{"formula": "Sn3Ge2", "sg": "#8", "xc": "vdW-DF3-opt1", "electronic DOS in a window of about ±0.4 eV centered on the Fermi energy [states/eV per atom]": 0.457}
{"formula": "In3Pt12Fe", "sg": "#123", "case": "neutral Pt vacancy defect (site 1 of 5), calculated in a cell of 32 atoms", "xc": "r2SCAN+rVV10", "electronic DOS in a window of about ±0.4 eV centered on the Fermi energy [states/eV per atom]": 0.628, "electron spin polarization in an energy window around E_F [%]": 6.05, "total spin magnetic moment of the cell [Bohr magnetons]": 8.755, "largest atomic spin magnetic moment [Bohr magnetons]": 3.569}
{"formula": "La4AsTe7", "sg": "#115", "case": "neutral native As interstitial, calculated in a cell of 24 atoms", "xc": "r2SCAN+SOC", "remark": "doubtful: the cell's symmetry or starting geometry may have kept it from a lower structure", "electronic DOS in a window of about ±0.4 eV centered on the Fermi energy [states/eV per atom]": 0.316}
{"formula": "Ta2TiZrSi8", "sg": "#38", "case": "neutral Si-on-Ta antisite defect, calculated in a cell of 36 atoms", "xc": "r2SCAN+SOC", "electronic DOS in a window of about ±0.4 eV centered on the Fermi energy [states/eV per atom]": 0.351}
{"formula": "TbRh3B2", "sg": "P6/mmm", "case": "Cl substituting for B, 1 in 12", "xc": "PBEsol", "electronic DOS in a window of about ±0.4 eV centered on the Fermi energy [states/eV per atom]": 1.337, "electron spin polarization in an energy window around E_F [%]": -70.14, "total spin magnetic moment of the cell [Bohr magnetons]": 35.89, "largest atomic spin magnetic moment [Bohr magnetons]": 5.901}
{"formula": "Cr3Si", "sg": "Pm-3n", "xc": "BEEF-vdW", "electronic DOS in a window of about ±0.4 eV centered on the Fermi energy [states/eV per atom]": 0.702}
{"formula": "Pt5SiBi", "sg": "#123", "xc": "optB86b-vdW", "remark": "doubtful: the average over energy may be far from the value at the Fermi level itself, and can even change the other way", "electronic DOS in a window of about ±0.4 eV centered on the Fermi energy [states/eV per atom]": 0.444}
{"formula": "Al4Se3S2", "sg": "#12", "xc": "PBEsol", "electronic DOS in a window of about ±0.4 eV centered on the Fermi energy [states/eV per atom]": 0.221}
{"formula": "Mo3Nb2N5", "sg": "#187", "case": "S-for-N substitution (site 3 of 3), sublattice concentration 1/20", "xc": "PBEsol", "electronic DOS in a window of about ±0.4 eV centered on the Fermi energy [states/eV per atom]": 0.413}
{"formula": "RhRu5", "sg": "#187", "case": "neutral Ru vacancy defect (site 1 of 3), calculated in a cell of 54 atoms", "xc": "PBEsol", "electronic DOS in a window of about ±0.4 eV centered on the Fermi energy [states/eV per atom]": 0.905}
{"formula": "Pd9MnTi2", "sg": "#123", "case": "Mg-for-Mn substitution, sublattice concentration 1/4", "xc": "PBEsol", "electronic DOS in a window of about ±0.4 eV centered on the Fermi energy [states/eV per atom]": 0.577, "electron spin polarization in an energy window around E_F [%]": 11.22, "total spin magnetic moment of the cell [Bohr magnetons]": 12.39, "largest atomic spin magnetic moment [Bohr magnetons]": 3.948}
{"formula": "cubic perovskite FeBaO3", "case": "Sn-for-Fe substitution, sublattice concentration 1/8", "xc": "PBEsol", "electronic DOS in a window of about ±0.4 eV centered on the Fermi energy [states/eV per atom]": 0.261, "electron spin polarization in an energy window around E_F [%]": -23.46, "total spin magnetic moment of the cell [Bohr magnetons]": 24.82, "largest atomic spin magnetic moment [Bohr magnetons]": 2.802}
{"formula": "TiRh6Al5", "sg": "Cmmm", "case": "neutral Al vacancy (site 3 of 3), 36-atom cell", "xc": "HSE06", "electronic DOS in a window of about ±0.4 eV centered on the Fermi energy [states/eV per atom]": 0.206}
{"formula": "SnFe5", "sg": "#164", "case": "neutral Sn-on-Fe antisite defect (next to 8 Fe and 3 Sn), calculated in a cell of 36 atoms", "xc": "r2SCAN", "electronic DOS in a window of about ±0.4 eV centered on the Fermi energy [states/eV per atom]": 0.526, "electron spin polarization in an energy window around E_F [%]": -31.44, "largest atomic spin magnetic moment [Bohr magnetons]": 2.703}
{"formula": "Ir2BaBAs", "sg": "#107", "case": "Ge-for-As substitution, sublattice concentration 1/5", "xc": "PBEsol", "electronic DOS in a window of about ±0.4 eV centered on the Fermi energy [states/eV per atom]": 0.349}
{"formula": "Fe3Pt4PdNi4", "sg": "Pm", "xc": "AM05", "electronic DOS in a window of about ±0.4 eV centered on the Fermi energy [states/eV per atom]": 1.007, "electron spin polarization in an energy window around E_F [%]": -53.34, "largest atomic spin magnetic moment [Bohr magnetons]": 3.059}
{"formula": "Pt5Se7Te3", "sg": "#1", "case": "Sb-for-Te substitution (site 3 of 3), sublattice concentration 1/6", "xc": "HSE06+D3(BJ)", "electronic DOS in a window of about ±0.4 eV centered on the Fermi energy [states/eV per atom]": 0.142}
{"formula": "Au5Pd5Sr2", "sg": "#47", "case": "Ba-for-Sr substitution (next to 6 Au and 12 Pd), sublattice concentration 1/4", "xc": "r2SCAN", "electronic DOS in a window of about ±0.4 eV centered on the Fermi energy [states/eV per atom]": 0.409}
{"formula": "Sn4S2OSe3Te2", "sg": "Pm", "xc": "rev-vdW-DF2", "electronic DOS in a window of about ±0.4 eV centered on the Fermi energy [states/eV per atom]": 0.307}
{"formula": "Au9Mg2", "sg": "#2", "case": "neutral Au vacancy defect (site 2 of 5), calculated in a cell of 33 atoms", "xc": "r2SCAN+SOC", "electronic DOS in a window of about ±0.4 eV centered on the Fermi energy [states/eV per atom]": 0.271}
{"formula": "tantalum(IV) sulfide", "sg": "#166", "case": "Pt-for-Ta substitution, sublattice concentration 1/8", "xc": "r2SCAN", "electronic DOS in a window of about ±0.4 eV centered on the Fermi energy [states/eV per atom]": 0.463}
{"formula": "Pd4Ag3Te", "sg": "I4/mmm", "xc": "r2SCAN+SOC", "electronic DOS in a window of about ±0.4 eV centered on the Fermi energy [states/eV per atom]": 0.423}
{"formula": "CoNa2S2", "sg": "#72", "case": "Sb-for-S substitution, sublattice concentration 1/12", "xc": "PBEsol", "electronic DOS in a window of about ±0.4 eV centered on the Fermi energy [states/eV per atom]": 0.644, "electron spin polarization in an energy window around E_F [%]": -30.51, "total spin magnetic moment of the cell [Bohr magnetons]": 11.85, "largest atomic spin magnetic moment [Bohr magnetons]": 2.050}
{"formula": "SnTiS4", "sg": "#30", "case": "In-for-Sn substitution, sublattice concentration 1/4", "xc": "LDA", "electronic DOS in a window of about ±0.4 eV centered on the Fermi energy [states/eV per atom]": 0.390}